Computed values

At the ωB97M-V//r2SCAN+rVV10 level, BF3 adsorption on Si(100)-2×1 with a single Cl on each atom of every dimer (coverage 0.85 per nm², intact) (remark: not checked against measurements) shows an electronic adsorption energy ΔE_ads, exothermic negative of -0.17 eV.
According to ωB97M-V//r2SCAN+rVV10, H2O adsorbed on α-quartz SiO2(10-10) with 7.6 vicinal silanols per nm² (coverage 0.76 per nm², intact) (remark: the same calculation in r2SCAN+rVV10 missed its lab check) has an electronic adsorption energy ΔE_ads, exothermic negative of -0.56 eV.
At the HSE06-D3//r2SCAN+rVV10 level, OH adsorbed on hydroxylated monoclinic HfO2(-111), with 2.3 terminal OH, 2.3 bridging OH and 2.3 H2O per nm² (coverage 0.76 per nm², intact) (remark: not checked against measurements) shows an electronic adsorption energy ΔE_ads, exothermic negative of -1.19 eV.
According to rev-vdW-DF2, AlMe2(OiPr) adsorbed on Ru(0001), with a quarter layer of O in hcp hollows (2×2) (coverage 0.99 per nm², intact) (remark: not checked against measurements; counts from the monomer, though the vapour can be largely dimers) has an electronic adsorption energy ΔE_ads, exothermic negative of -2.15 eV.
According to rev-vdW-DF2//r2SCAN+rVV10, hexafluorobutadiene adsorbed on amorphous Al2O3 with 7.2 OH per nm² (coverage 0.90 per nm², intact) (remark: not checked against measurements; one small patch, and a learned potential made the glass; the surface is metastable, as it has a lower form) has an electronic adsorption energy ΔE_ads, exothermic negative of -0.68 eV.
At the r2SCAN+rVV10//rev-vdW-DF2 level, SiF3CH3 adsorbed on Si-terminated NbSi2(10-12) (remark: the same calculation in rev-vdW-DF2 missed its lab check) shows an adsorbate binding energy (negative = attractive) of -0.33 eV and an E_f (vs. CH4(g), SiH4(g), HF(g), H2(g)) of -4.45 eV.
According to vdW-DF2, Si(nPr)(OMe)3 adsorbed on bare Mo(110) (coverage 0.65 per nm², intact) (remark: the same calculation in r2SCAN+rVV10 missed its lab check; at best metastable, as a reacted form is lower in r2SCAN+rVV10) has an electronic adsorption energy ΔE_ads, exothermic negative of -1.03 eV.
At the r2SCAN+rVV10 level, aniline adsorbed on amorphous InGaZnO4 with 6.9 OH per nm² (coverage 0.86 per nm², intact) (remark: not checked against measurements; one small patch, and a learned potential made the glass; the surface is metastable, as it has a lower form) shows an electronic adsorption energy ΔE_ads, exothermic negative of -1.28 eV.